{"formula": "AgAl", "sg": "P4/nmm, No. 129", "case": "(100) surface plane, 7.1 Å thin film", "xc": "r²SCAN+D3(BJ)+SOC", "work function Φ [eV]": 4.03}
{"formula": "SnWMoS6", "case": "neutral Sn-on-S antisite (next to 2 Mo and 1 W) in a sheet, 27-atom cell", "xc": "DFT-HSE06", "remark": "doubtful", "work function Φ [eV]": 5.27}
{"formula": "NbTe₂", "case": "Fe on the Nb site in a sheet, site fraction 1/12", "xc": "DFT-PBEsol", "work function Φ [eV]": 5.02}
{"formula": "Ru4Ni3", "case": "(100) film, about 8 Å thick ({221} on the underlying cubic axes), with Fe for the outermost Ru", "xc": "DFT-r2SCAN", "remark": "doubtful", "work function Φ [eV]": 4.39}
{"formula": "SnTi₂", "sg": "I4/mmm, No. 139", "case": "(001) surface plane, 18.0 Å thin film", "xc": "vdW-DF2", "work function Φ [eV]": 2.82}
{"formula": "LaPdSn", "sg": "P-62m", "case": "(10-10) surface, 13.1 Å film", "xc": "rev-vdW-DF2", "work function Φ [eV]": 2.95}
{"formula": "Ru₅Sc₄Zr", "sg": "P4/mmm, No. 123", "case": "(110) surface plane, 6.8 Å thin film", "xc": "HISS", "work function Φ [eV]": 4.31}
{"formula": "CoNbGe2", "sg": "P4/nmm", "case": "(100) surface, 12.9 Å film", "xc": "DFT (LDA)", "work function Φ [eV]": 4.54}
{"formula": "Rh2In3", "case": "(0001) film, about 11 Å thick", "xc": "WC", "work function Φ [eV]": 4.39}
{"formula": "MoNi₂Zn", "sg": "P4/mmm, No. 123", "case": "(110) surface plane, 11.1 Å thin film", "xc": "DFT-PBEsol", "work function Φ [eV]": 4.55}
{"formula": "PtCu2", "sg": "I41/amd", "case": "(001) surface, 22.3 Å film", "xc": "DFT-HSE06", "work function Φ [eV]": 5.28}
{"formula": "La₆PtSe₅", "sg": "C2/m, No. 12", "case": "(010) surface plane, 12.8 Å thin film", "xc": "DFT-r2SCAN", "work function Φ [eV]": 2.52}
{"formula": "Hf₂Se₁₀Sn₂Ta", "sg": "C2/m, No. 12", "case": "2D slab, 1L nanosheet", "xc": "rVV10", "work function Φ [eV]": 5.58}
{"formula": "BaLa₂Se₃", "sg": "P-3m1, No. 164", "case": "(10-10) surface plane, 3.8 Å thin film", "xc": "AM05", "work function Φ [eV]": 1.95}
{"formula": "CoHfSi", "sg": "I4/mmm, No. 139", "case": "(100) surface plane, 9.2 Å thin film", "xc": "HISS", "work function Φ [eV]": 4.15}
{"formula": "Fe₃In", "sg": "P6₃/mmc, No. 194", "case": "(0001) surface plane, 8.4 Å thin film", "xc": "DFT-r2SCAN", "work function Φ [eV]": 4.53}